{"compound": "the reaction CH2CH* → CH2* + CH* on Si/Ti-terminated C54-TiSi2(131) (axes a < b < c)", "method": "optB88-vdW//rev-vdW-DF2", "remark": "the same calculation in rev-vdW-DF2 missed its lab check", "forward activation barrier from the adsorbed reactant [eV]": 1.26}
{"compound": "CHCHCHCCCO* → CHCHCHCC* + CO* on Ru(10-11)", "method": "r2SCAN+rVV10//rev-vdW-DF2", "remark": "not checked against measurements", "ΔrE for separately adsorbed species [eV]": -1.01}
{"compound": "CHC(CF3)O adsorbed on Rh(111)", "method": "r2SCAN+rVV10//rev-vdW-DF2", "remark": "the same calculation in rev-vdW-DF2 missed its lab check; the slab's lower magnetic state isn't used", "ΔEf [CH4(g)/H2O(g)/HF(g)/H2(g) reference] [eV]": 4.80}
{"compound": "reaction TiCl4* + SiI3* → TiCl3* + SiClI3* on Si-terminated TiSi(210) (axes b < c < a)", "method": "RPBE//rev-vdW-DF2", "remark": "this method puts whole depositions too far uphill; an adsorbate has partly split", "ΔrE for separately adsorbed species [eV]": 0.23}